Calculated properties

## gas-phase reaction GeMe3(NHtBu) → GeMe3(NH2) + Me2C=CH2
PBE0-D3(BJ) results
modulus of the imaginary harmonic frequency of the transition structure: 950 1/cm
d$_{TS}$(C-H), breaking bond: 1.738 angstrom
d$_{TS}$(N-C), breaking bond: 1.588 angstrom
interatomic distance between nitrogen and hydrogen in the transition state, for the bond that forms: 1.127 angstrom

## gas-phase reaction V(NMe2)4 → VH(NMe2)3 + MeN=CH2
PBE0-D3(BJ) results
modulus of the imaginary harmonic frequency of the transition structure: 197 1/cm
d$_{TS}$(C-H), breaking bond: 1.875 angstrom
d$_{TS}$(V-N), breaking bond: 2.404 angstrom
interatomic distance between vanadium and hydrogen in the transition state, for the bond that forms: 1.725 angstrom

## gas-phase reaction SnMe3(vinyl) → SnHMe3 + C2H2
PBE0-D3(BJ) results
modulus of the imaginary harmonic frequency of the transition structure: 304 1/cm
d$_{TS}$(C-H), breaking bond: 1.261 angstrom
d$_{TS}$(Sn-C), breaking bond: 3.329 angstrom
interatomic distance between tin and hydrogen in the transition state, for the bond that forms: 1.924 angstrom

## gas-phase reaction AlH2(CH3) → Al(CH3) + H2
PBE0-D3(BJ) results
ν‡ (magnitude of the imaginary frequency): 1323 1/cm
shortest Al-H distance in the transition state (breaking bond): 1.586 Å
longest Al-H distance in the transition state (breaking bond): 1.815 Å
H–H distance at the transition state (forming bond): 1.347 angstrom

## the gas-phase reaction VOCl3 + NH3 → VOCl2(NH2) + HCl
PBE0-D3(BJ) results
modulus of the imaginary harmonic frequency of the transition structure: 861 1/cm
d$_{TS}$(N-H), breaking bond: 1.306 angstrom
d$_{TS}$(V-Cl), breaking bond: 3.111 angstrom
interatomic distance between chlorine and hydrogen in the transition state, for the bond that forms: 1.515 angstrom
interatomic distance between vanadium and nitrogen in the transition state, for the bond that forms: 1.930 angstrom

## gas-phase reaction SiHMe(OEt)2 → SiMe(OEt) + EtOH
PBE0-D3(BJ) results
modulus of the imaginary harmonic frequency of the transition structure: 1468 1/cm
d$_{TS}$(Si-H), breaking bond: 1.638 angstrom
d$_{TS}$(Si-O), breaking bond: 1.901 angstrom
interatomic distance between oxygen and hydrogen in the transition state, for the bond that forms: 1.251 angstrom

## gas-phase reaction PH2(SH) → PH + H2S
PBE0-D3(BJ) results
modulus of the imaginary harmonic frequency of the transition structure: 718 1/cm
d$_{TS}$(P-H), breaking bond: 2.030 angstrom
d$_{TS}$(P-S), breaking bond: 2.269 angstrom
interatomic distance between sulfur and hydrogen in the transition state, for the bond that forms: 1.396 angstrom

## gas-phase reaction SiH3Me + H2O → SiH2Me(OH) + H2
PBE0-D3(BJ) results
modulus of the imaginary harmonic frequency of the transition structure: 1146 1/cm
d$_{TS}$(O-H), breaking bond: 1.109 angstrom
d$_{TS}$(Si-H), breaking bond: 1.760 angstrom
H-H distance of the forming bond at the TS: 1.162 angstrom
interatomic distance between silicon and oxygen in the transition state, for the bond that forms: 1.892 angstrom